Computed values

MACE-MPA-0 (machine-learned potential) gives MgSc5Ni4 (P4/mmm) an energy of formation of -0.4 eV/atom. r²SCAN+rVV10 gives scandium nickel borocarbide (ScNi2B2C) (I4/mmm) an energy of formation of -0.6 eV/atom. rev-vdW-DF2 gives SnSiS3 (R3c) an energy of formation of -0.5 eV/atom. DFT-PBEsol predicts that MnFe5Ni6 (P4/mmm) has an energy of formation of 0.0 eV/atom. DFT (r2SCAN) predicts that VFeMo6B8 (Cm) (remark: doubtful: it includes the strain energy of another functional's geometry) has an energy of formation of -0.5 eV/atom. PET-OMAD-S (machine-learned potential) gives KRhTe2 (P-3m1) an energy of formation of -0.6 eV/atom. PET-OMAD-S (machine-learned potential) predicts that Zr4GeC2S (P-6m2) has an energy of formation of -1.2 eV/atom. PET-OMat-S (machine-learned potential) predicts that NiFe (I41/amd) has an energy of formation of 0.0 eV/atom.